{"formula": "KCuO", "sg": "I4/mmm", "xc": "r2SCAN with spin–orbit coupling", "valence spin splitting [meV]": 0.00, "valence spin splitting coefficient α [eV Å]": 0.00, "conduction spin splitting [meV]": 0.00, "conduction spin splitting coefficient α [eV Å]": 0.00}